Computed values

According to r²SCAN, the (100) facet of Sr2MgGa7 in P-4m2 (terminated by SrGa4 over SrMgGa3) has a vacuum work function of 3.8 eV.
Experiment gives MoN (phase not stated) a work function of 5.33 eV (capacitor top electrode material). According to r²SCAN, the (101) facet of MoN in Pnma (terminated by N over 2 Mo) has a vacuum work function of 3.7 eV.
At the r²SCAN level, the (110) facet of CePdGa3 in Cmcm (terminated by Ga over 2 Ga) shows a vacuum work function of 4.2 eV.
According to r²SCAN, the (110) surface of ZrFe4Si2 in Pnnm (ending in Si over 2 Zr) has a vacuum work function of 4.0 eV.
At the r²SCAN level, the (11-20) surface of Ni4Al3Ge in R3 (ending in Al over NiAl) shows a vacuum work function of 4.7 eV.
According to r²SCAN, the (110) facet of Ca5Pd2Au in I4/mcm (terminated by half a plane of Ca4Pd2 over Pd) has a vacuum work function of 2.7 eV.
According to r²SCAN, the (001) facet of α-Fe6Ga5 (terminated by 2 Ga over 2 Fe) has a vacuum work function of 4.2 eV.
According to r²SCAN+rVV10, the (11-20) facet of BaTaSe3 in P6_3/mmc (terminated by Se over BaTaSe) has a vacuum work function of 4.0 eV.
At the r²SCAN level, the (111) facet of Heusler ScPd2In in Fm-3m (terminated by Pd over In) shows a vacuum work function of 4.2 eV.
At the r²SCAN level, the (110) surface of L12 MgAg3 in Pm-3m (ending in 2 Ag over MgAg) shows a vacuum work function of 4.2 eV.
According to r²SCAN, the (103) surface of YGe in I41/amd (ending in Y over Y and 2 Ge) has a vacuum work function of 3.1 eV.
At the r²SCAN level, the (0001) facet of CeGa2 in P6/mmm (terminated by Ce over 2 Ga) shows a vacuum work function of 2.9 eV.
At the r²SCAN level, the (10-11) surface of SnV2O6 in P-31m (ending in O over O and V) shows a vacuum work function of 5.3 eV.
At the r²SCAN level, the (111) facet of Sr2Ir5B4 in Fmmm (terminated by half a plane of Ir over Sr) shows a vacuum work function of 3.2 eV.
According to r²SCAN, the (110) facet of Th2Ga in I4/mcm (terminated by Th over 2 Ga) has a vacuum work function of 2.9 eV.
At the r²SCAN level, the (100) facet of TaRu3 in Pm-3m (terminated by 2 Ru over TaRu) shows a vacuum work function of 4.5 eV.